First-principles data

Formula & Space group & Theory & Result \\
\hline
Al2MoO4(TeO3)2 & Pnma, No. 62 & r²SCAN & aluminum electric field gradient (V_zz) 1.98 ×10²¹ V/m²; Al-site field-gradient asymmetry parameter 0.45; magnitude of C_Q(Al) 7.01 MHz; highest Al NQR frequency 2.03 MHz; molybdenum electric field gradient (V_zz) -8.67 ×10²¹ V/m²; Mo-site field-gradient asymmetry parameter 0.50 \\
Sr2AuGa & P21/m & r²SCAN & gallium electric field gradient (V_zz) 3.49 ×10²¹ V/m²; Ga-site field-gradient asymmetry parameter 0.18; magnitude of C_Q(Ga) 14.4 MHz; highest Ga NQR frequency 7.26 MHz \\
Na2Sn(CO3)(SO4) & P21/m, No. 11 & r²SCAN & carbon electric field gradient (V_zz) 3.01 ×10²¹ V/m²; C-site field-gradient asymmetry parameter 0.42; sulfur electric field gradient (V_zz) -1.32 ×10²¹ V/m²; S-site field-gradient asymmetry parameter 0.01; magnitude of C_Q(S) 2.22 MHz; highest S NQR frequency 1.11 MHz \\
Sr6CdHf(BO3)6 & R-3, No. 148 & r²SCAN & hafnium electric field gradient (V_zz) 7.58 ×10²¹ V/m²; Hf-site field-gradient asymmetry parameter 0.00; magnitude of C_Q(Hf) 618 MHz; highest Hf NQR frequency 132 MHz; boron electric field gradient (V_zz) 2.68 ×10²¹ V/m²; B-site field-gradient asymmetry parameter 0.34 \\
AgSeS5 & P-1, No. 2 & r2SCAN+rVV10 & selenium electric field gradient (V_zz) 43.8 ×10²¹ V/m²; Se-site field-gradient asymmetry parameter 0.95 \\
Li4FeAlO6 & C2, No. 5 & r2SCAN+U & iron electric field gradient (V_zz) 0.65 ×10²¹ V/m²; Fe-site field-gradient asymmetry parameter 0.81; aluminum electric field gradient (V_zz) 0.29 ×10²¹ V/m²; Al-site field-gradient asymmetry parameter 0.33; magnitude of C_Q(Al) 1.04 MHz; highest Al NQR frequency 0.307 MHz \\
Y2CoZn & P21/m, No. 11 & r²SCAN & cobalt electric field gradient (V_zz) -3.25 ×10²¹ V/m²; Co-site field-gradient asymmetry parameter 0.83; magnitude of C_Q(Co) 33.0 MHz; highest Co NQR frequency 6.55 MHz; zinc electric field gradient (V_zz) 4.90 ×10²¹ V/m²; Zn-site field-gradient asymmetry parameter 0.10 \\
Ba(OH)Cl & Pnma & r²SCAN & barium electric field gradient (V_zz) 4.62 ×10²¹ V/m²; Ba-site field-gradient asymmetry parameter 0.26; magnitude of C_Q(Ba) 26.4 MHz; highest Ba NQR frequency 13.3 MHz; oxygen electric field gradient (V_zz) 13.3 ×10²¹ V/m²; O-site field-gradient asymmetry parameter 0.04 \\